[r2SCAN meta-GGA] CaO [#225], brittle cleavage parallel to the (211) crystallographic plane, cut between atomic planes 0.98 Å apart, with Ca and O outermost on both sides (remark: on a k-mesh that may miss the band edges): theoretical E_g in the large-separation limit of rigid cleavage = 0.00 eV
[RPBE on r²SCAN geometries] Zn-for-Cu substitution in amorphous Cu50Zr50, mean over sites (remark: the same calculation in r2SCAN missed its lab check; a learned potential made the glass; some hops end in hardly any well; only 1 site gave a value; sites were chosen for an easy hop of the host's atom): ΔQ relative to Cu self-diffusion (ΔE_m − E_b, vacancy mechanism, E_b > 0 for attraction) = -0.24 eV
[r²SCAN on HSE06 geometries] HfZrO4 [Pc], Mg on Hf's site next to a vacancy of O, polar orthorhombic phase, Hf and Zr in alternate (001) planes, charge +1, spin 1/2, on the O site with 2 Hf and 1 Zr at a mean 2.11 Å, about C1 symmetry, nucleus: O with 2 Zr at 2.03 to 2.29 Å and 1 Hf at 2.11 Å, 2.55 Å from the atom with the most spin (remark: this charge is never the stable one): ¹⁷O quadrupole coupling constant = 1.96 MHz, ∫(ρ↑ − ρ↓) dV over the atom's Voronoi cell = 0.119 electrons
[r²SCAN ΔSCF] amorphous 3:2:1 indium-gallium-zinc oxide, O atom (neighbours Ga at 1.86 Å (which has 4 O), In at 2.14 Å (5 O), In at 2.17 Å (5 O); 2.06 Å from the defect) at an O vacancy (charge +2; the missing O was bonded to 3 In; nearest metals In at 2.0 Å, In at 2.3 Å, In at 2.4 Å, Ga at 3.1 Å and Ga at 3.4 Å) (remark: not checked against measurements; a learned potential made the glass; without the cell's charged background, about 0.2 eV higher per unit of positive charge): ΔBE(O 1s) relative to the O mean in the defect-free film = 0.72 eV